DFT results

Q: What does HSE06 at r2SCAN's lattice give for a P substitutional on Si (P_Si) in N2OSi2 (Cmc2_1, No. 36) (charge -1, C1 symmetry, local vibrational mode: the only one, mostly of atoms other than the defect's P, in a phonon gap) (remark: its lab check passed, but had no case like this)?
A: The harmonic wavenumber is 837 cm-1.

Q: What does GGA-PBEsol give for the band of the bend of GeH bonded to three Ge (8 modes per cell) at the reacting site after the step Ge-H* + Hf(NMe2)4 → Ge-Hf(NMe2)3* + HNMe2 on Ge(111), with one H on each top Ge atom (1.2 nm² cell) (remark: the product may have lower forms)?
A: The harmonic wavenumber (intensity-weighted mean) is 543 cm-1.

Task: estimate the GGA-PBEsol result for the band of the bend of CH bonded to two C (mixed with the C-C stretch of CH bonded to two C; the 2nd highest in wavenumber of 9 such; one mode per cell) at the reacting site after the step N-H* + SiPh(OMe)3 → N-SiPh(OMe)2* + MeOH on β-Si3N4(0001) functionalized with NH2 at 6.0/nm² and NH at 6.0/nm² (1.5 nm² cell) (remark: such values missed their lab check in r2SCAN+rVV10; the product may have lower forms).
Answer: harmonic wavenumber 1413 cm-1

Q: What does r2SCAN+rVV10 give for the band of the O-H stretch of weakly hydrogen-bonded OH bonded to Si (the highest in wavenumber of 3 such; 2 modes per cell) at the reacting site after the step Hf-O-H* + ZrCl4 → Hf-O-ZrCl3* + HCl (earlier: HfCl4 binds at O-H and loses Cl as HCl, then H2O replaces the grafted group's Cl with OH, releasing HCl (three times)) on OH-terminated α-cristobalite SiO2(101) with 4.9 single Si-OH groups per nm² (1.6 nm² cell) (remark: such values missed their lab check in r2SCAN+rVV10; the product may have lower forms)?
A: The harmonic wavenumber (intensity-weighted mean) is 3763 cm-1 and the harmonic wavenumber with D in place of H is 2741 cm-1.

Q: What does GGA-PBEsol give for the band of the antisymmetric Mo-O stretch of OH bonded to three Mo (one mode per cell) at the reacting site after the step H2O → OH* + H* (H2O dissociates at a bond to H) on clean Mo(110) surface (1.1 nm² cell) (remark: such values missed their lab check in r2SCAN+rVV10; the product may have lower forms)?
A: The harmonic wavenumber is 312 cm-1.

Q: What does RPBE at r2SCAN's lattice give for a Be–vacancy defect pair (Be_In–V_P) in ZB InP (charge 0, Cs symmetry, local vibrational mode: the highest of 9)?
A: The harmonic wavenumber (64-site cell, one k-point) is 579 cm-1.

Task: estimate the r2SCAN+rVV10 result for the band of the up-and-down vibration of H bonded to three Ir (mixed with the in-plane vibration of H bonded to three Ir; 2 modes per cell) at the reacting site after the step SiH3* → SiH2* + H* (earlier: SiH4 dissociates at its bond to H) on bare Ir(111) (1.0 nm² cell) (remark: such values missed their lab check in r2SCAN+rVV10; one H had left the Si atom beforehand, which the equation doesn't show; the product may have lower forms).
Answer: harmonic wavenumber (intensity-weighted mean) 1348 cm-1 and harmonic wavenumber with D in place of H 955 cm-1

Q: What does r²SCAN give for an Al–C defect pair (Al_Zr–C_O) in HfO4Zr (Pc, No. 7) (polar orthorhombic phase, Hf and Zr in alternate (001) planes, charge +3, at a 3-fold site of O, C1 symmetry, local vibrational mode: the 2nd highest of 3, an asymmetric O-C-O stretch) (remark: its lab check passed, but had no case like this)?
A: The harmonic wavenumber is 1258 cm-1, the harmonic wavenumber (¹³C in place of ¹²C at the defect's C) is 1226 cm-1 and the harmonic wavenumber (¹⁸O in place of ¹⁶O at an O 1.31 Å from the defect's C) is 1241 cm-1.